formula	case	theory	remark	result
Si_2O≡Si dangling bond near the Si(001)/Al2O3 interface	0.6 Å into the Si from interface 2, the lower (001) face of Si against Al2O3, total charge 0, reaction: Si• + HF → Si-F + H	LC-ωPBE	one path at one site in one model; the released atom ends up bonded, not free; an end point may not be fully relaxed; the path dips below its start; not checked against measurements	initial-state energy relative to the isolated neutral dangling bond and gas-phase HF -0.08 eV
near-interface Ge dangling bond with three O back-bonds at GeO2/Ge(001)	3.7 Å into the amorphous GeO2 from interface 2, total charge 0, reaction: Ge• + HF → Ge-F + H	r²SCAN	one path at one site in one model; not checked against measurements	initial-state energy relative to the isolated neutral dangling bond and gas-phase HF -0.58 eV; energy of the transition state with respect to the neutral dangling bond plus free HF 1.09 eV; final-state energy, E_FS, with the bare neutral dangling bond and HF in the gas phase as the energy zero 0.71 eV; reaction energy for infinitely separated reactants and products 0.78 eV